Calculated properties

Formula	Symmetry	Case	Method	Remark	Result
Zr$_3$NiAuCuAl$_3$	P3, #143	neutral B interstitial, 27-atom cell, chemical potentials of the pure elements	HSE06	doubtful: it includes the strain energy of another functional's geometry	formation energy E$_f$ 0.65 eV
WRh$_8$	-	thin (110)-oriented layer, film thickness ~11 Å, {100}-oriented with respect to the parent cubic axes, Pt in place of the outermost Rh	LDA	-	mean density of states in a window of roughly ±0.2 eV centred on E$_F$ 0.934 states/eV per atom
Y3Ag3Si2Ge	P-62m	(10-10) surface, 18.1 Å film	vdW-DF	doubtful: it includes the strain energy of another functional's geometry	E$_{surf}$ 1.44 J m⁻²
BaPbZr$_2$O$_6$	Cm, #8	neutral Cu interstitial, 30-atom simulation cell	r2SCAN	-	maximum host-atom displacement Δr$_{max}$ 0.972 angstrom
disilicon carbide	I$\bar{4}$m2, #119	neutral Si vacancy (next to 2 C), 54-atom simulation cell	HSE06	-	mean density of states in a window of roughly ±0.4 eV centred on E$_F$ 0.089 states/eV per atom
Nb$_2$WMo$_6$(110) surface	C2/m, #12	8.4 Å thick film	HSE06	-	calculated electronic band gap 0.00 eV
YB4	P4/mbm	-	r2SCAN	-	mean density of states in a window of roughly ±0.4 eV centred on E$_F$ 0.109 states/eV per atom
LaAgCuGe$_2$	I$\bar{4}$m2, #119	neutral Ag-on-Cu antisite, 25-atom simulation cell	PBEsol	-	mean density of states in a window of roughly ±0.4 eV centred on E$_F$ 0.274 states/eV per atom
VSnPt$_2$Se$_8$	P2/m, #10	-	PBEsol+DMFT	-	largest paramagnetic-state d-shell local moment at long times 1.561 μB; largest equal-time local magnetic moment of any d shell 2.240 μB
CsRb$_2$OsO$_4$	I$\bar{4}$m2, #119	Rh dopant on an Os site, on 1 of 4 sublattice sites	r2SCAN	-	cell spin magnetic moment 4.995 μB; highest spin moment of any atom 1.450 μB
ZnGa$_5$O$_8$	I$\bar{4}$m2, #119	neutral O vacancy (next to 3 Ga and 1 Zn), 28-atom cell, chemical potentials of the pure elements	SevenNet-l3i5 (machine-learned potential)	-	formation energy E$_f$ 4.26 eV
BiAlTe$_3$(010) surface	P2$_1$/m, #11	4.1 Å thick film	MS0	-	EA 3.66 eV
RuPS(001) surface	P2$_1$/c, #14	10.8 Å thick film	BLYP	-	EA 4.59 eV
PbCd$_3$Se$_2$Te$_2$	Cm, #8	-	DD-PBE0	-	calculated largest gap near E$_F$ 1.515 eV; calculated energy gap between occupied and unoccupied states 1.515 eV
V$_2$MoSi(110) surface	Ama2, #40	7.7 Å thick film	r2SCAN	-	mean distance to the closest neighbouring atom 2.399 angstrom; distance between the top and bottom atomic planes of the slab 6.304 angstrom; shortest interatomic distance d$_{min}$ 2.278 angstrom
Cu$_2$SiS$_3$(110) surface	Cmc2$_1$, #36	16.3 Å thick film	r2SCAN+D4	-	E$_{vac}$ − E$_{VBM}$ 5.37 eV
Nb5Mo5Si6	P1	neutral Si vacancy (site 4 of 5), 32-atom cell, from the pure elements	HSE06	doubtful: it includes the strain energy of another functional's geometry	formation energy E$_f$ 3.95 eV
Ca$_3$Pd$_2$As$_4$(001) surface	C2/m, #12	16.1 Å thick film	r2SCAN+SOC	-	E$_{surf}$ 0.72 J m⁻²
IrCoPbO$_6$	P312, #149	-	PBEsol+DMFT	-	largest paramagnetic-state d-shell local moment at long times 0.074 μB; largest equal-time local magnetic moment of any d shell 1.223 μB
La$_2$ZnPtO$_6$(11$\bar{2}$0) surface	R$\bar{3}$, #148	5.7 Å thick film	HISS+SOC	-	calculated electronic band gap 2.84 eV
sinoite (disilicon dinitride oxide)	-	-	B3LYP	-	calculated electronic band gap 6.94 eV
fluorite-type platinum dialuminide	-	Li dopant on a Pt site, on 1 of 16 sublattice sites	LDA	-	mean density of states in a window of roughly ±0.4 eV centred on E$_F$ 0.368 states/eV per atom
HfZrSe$_2$Te$_2$	Pm, #6	free-standing 2D crystal, 2-layer slab	r2SCAN+D3(BJ)	doubtful	E$_{vac}$ − E$_{VBM}$ 5.05 eV
AsP$_2$S$_6$	P$\bar{3}$1m, #162	-	r2SCAN+D3(BJ)	-	E$_f$ -0.09 eV per atom